Computed values

crystal; space group; case; theory; remark; result
CsKBi2O4; C2; -; DFT (PBEsol); -; "longitudinal sound velocity vl (polycrystalline) 2.372 km s⁻¹; polycrystalline transverse sound velocity 1.272 km s⁻¹; Debye temperature from elastic constants 151.2 K"
SrLiO2; P4/mmm, tetragonal; -; hybrid DFT (HSE06); doubtful: it includes the strain energy of another functional's geometry; formation energy from the elements -1.7 eV per atom
TiWRuAl3; Amm2, orthorhombic; -; DFT (PBEsol); -; "electronic density of states near the Fermi level (within about 0.2 eV) 0.506 states/eV per atom; GH 76.99 GPa; Young's modulus E in the Hill approximation 201.2 GPa; ħω_p (directional average) 2.592 eV; direction-averaged ρλ 21.90 10⁻¹⁶ Ω m²; Hill-averaged Poisson ratio 0.306"
Na2SnTeO6; R3; +2% uniaxial strain along [0001]; r2SCAN+D3(BJ)-ATM; without LO-TO splitting; top zone-centre optical mode 679 cm-1